Simulation summary

[HISS] C₇H₅NS₅ (No. 2), -1.5% uniaxial strain along [100], other dimensions held: calculated Eg = 1.90 eV
[rev-vdW-DF2] TiSn2Pt2Se10 (P3m1), +2.4% uniaxial strain along [1-100], other dimensions held: calculated Eg = 0.00 eV